We ran RPBE//r2SCAN+rVV10 on the reaction OH(surface) + 1/2 F2(g) → F(surface) + 1/2 O2(g) + 1/2 H2(g) on partially F-exchanged GaN(101̄0) (4.1 OH per nm² replaced by F), originally with one OH on each top Ga and one H on each top N (0.99 nm² supercell) (remark: not checked against measurements) and found that its coverage-averaged reaction energy, 0 → this coverage is -0.67 eV.
When the reaction O(surface) + H2S(g) → S(surface) + H2O(g) on initially bare tetragonal SrTiO3(001), TiO2-ended, after replacing 9.9 O per nm² by S (1.21 nm² cell) is calculated with r2SCAN+rVV10 (remark: not checked against measurements; a rebuilt layer, which a real surface needn't reach), the coverage-averaged reaction energy, 0 → this coverage is 0.16 eV and the mean ΔE_rxn from 7.4 nm⁻² up to this coverage is 0.14 eV.
We ran r2SCAN+rVV10 on the reaction H(surface) + 1/2 Cl2(g) → Cl(surface) + 1/2 H2(g) on 4H-SiC(0001)–H (one H per topmost Si) after Cl substitution at 6.1 sites per nm² (0.98 nm² supercell) (remark: this method missed its lab check on metals; on the hexagonally stacked one of this polytype's two terraces) and found that its coverage-averaged reaction energy, 0 → this coverage is -1.83 eV.
We ran RPBE//r2SCAN+rVV10 on the reaction HCl(g) → HCl(surface, split or whole) on pristine (2×2) adatom–rest-atom Si(111) slab after HCl adsorption at 7.8 per nm² (1.53 nm² supercell) (remark: r2SCAN+rVV10 missed its lab check on metals; a rebuilt layer, which a real surface needn't reach) and found that its coverage-averaged reaction energy, 0 → this coverage is -1.30 eV and its mean ΔE_rxn from 5.9 nm⁻² up to this coverage is 0.04 eV.
When the reaction H(surface) + 1/2 Cl2(g) → Cl(surface) + 1/2 H2(g) on H-passivated Ge(111) (one H per top Ge atom) in which 0.8 H/nm² have been swapped for Cl (1.25 nm² supercell) is calculated with RPBE//r2SCAN+rVV10 (remark: r2SCAN+rVV10 missed its lab check on metals), the coverage-averaged reaction energy, 0 → this coverage is -1.49 eV.
When the reaction O(surface) + 1/2 S2(g) → S(surface) + 1/2 O2(g) on initially bare α-Al2O3(1-102), after replacing 4.1 O per nm² by S (1.22 nm² supercell) is calculated with RPBE//r2SCAN+rVV10 (remark: not checked against measurements), the coverage-averaged reaction energy, 0 → this coverage is 2.27 eV.
We ran rev-vdW-DF2//r2SCAN+rVV10 on the reaction NH2(surface) + 1/2 F2(g) → F(surface) + 1/2 N2(g) + H2(g) on reconstructed alpha-cristobalite SiO₂(101) slab with NH₂, 1.2 NH₂ per nm² swapped for F (1.63 nm² supercell) (remark: not checked against measurements; the surface is metastable, as it has a lower form) and found that its coverage-averaged reaction energy, 0 → this coverage is -2.64 eV.